Computed values

At the r2SCAN meta-GGA level, Li5Mg3GeN5 (P1, No. 1) shows a modulus of rigidity of 72 GPa and an E of 172 GPa.

At the r2SCAN+rVV10 level, Sc4Ru2CdZn (P4/mmm, No. 123) shows a modulus of rigidity of 47 GPa and an E of 124 GPa.

According to r2SCAN+U, Ti6VTc3O20 (I41md, No. 109) has a modulus of rigidity of 109 GPa and an E of 285 GPa.

At the r2SCAN meta-GGA level, Lu3Mn2Si3 (Cmcm) shows a modulus of rigidity of 73.6 GPa and an E of 175 GPa.

At the r2SCAN meta-GGA level, KTa50Te10 (I4/m, No. 87) shows a modulus of rigidity of 28 GPa and an E of 70 GPa.

At the r2SCAN meta-GGA level, Cu4In3AlSe8 (P1) shows a modulus of rigidity of 25 GPa and an E of 67 GPa.

According to r2SCAN meta-GGA, Ti3W2B4C3 (P-6m2, No. 187) has a modulus of rigidity of 224 GPa and an E of 537 GPa.

According to DFT (PBEsol), Mg2V3Mo6N12 (P-31m, No. 162) has a modulus of rigidity of 157 GPa and an E of 391 GPa.